Calculated properties

tetragonal HfTaMo2 (P4/mmm) / r2SCAN / ρ(300 K) 16.0 μΩ cm
trigonal Y2ZrRh3 (P-3m1) / PBEsol / ρ(300 K) 20.9 μΩ cm
V3B4 (Immm) / r2SCAN / ρ(300 K) 10.2 μΩ cm
trigonal TaNbSi3C5 (P3m1), at a pressure of 6 GPa / r2SCAN / ρ(300 K) 170.4 μΩ cm
hexagonal YHfPt4Ge2 (P-6m2) / PBEsol / ρ(300 K) 15.0 μΩ cm
cubic YIn (Pm-3m), at the lattice parameters of YAg / PBEsol / ρ(300 K) 27.4 μΩ cm
tetragonal PtAuZn (I4mm) / PBEsol / ρ(300 K) 4.8 μΩ cm
TaGeSb (P4/nmm) / r2SCAN / ρ(300 K) 47.3 μΩ cm
Ti5GaAl4 (P4/mmm) / PBEsol / ρ(300 K) 19.7 μΩ cm
hexagonal W3NbC4 (P-6m2) / PBEsol / ρ(300 K) 22.4 μΩ cm
orthorhombic Mo2IrNi (Pmmm) / r2SCAN / ρ(300 K) 17.5 μΩ cm
TaMo5 (P4/mmm) / r2SCAN / ρ(300 K) 5.6 μΩ cm
CaRhGa3 (I4mm) / r2SCAN / ρ(300 K) 28.7 μΩ cm
rhombohedral Ti6CSb (R-3) / r2SCAN / ρ(300 K) 65.9 μΩ cm
tetragonal BaSrCa2Zn (P4/mmm) / r2SCAN / ρ(300 K) 86.1 μΩ cm
orthorhombic ScZr2N3 (Immm) / r2SCAN / ρ(300 K) 13.4 μΩ cm